| compound | symmetry | system | method | unit-cell edge length a [Å] | b-axis lattice constant [Å] | cell length c [Å] | average bond length at the dopant site (2 nearest neighbors) [Å] | relative variation of the volume per atom [%] |
|---|---|---|---|---|---|---|---|---|
| Ca2 Ni1 O6 W1 | #14 | point defect N_O (site 3 of 3), 1 in 24 | HSE06 | 5.395 | 5.531 | 9.328 | 1.858 | -0.819 |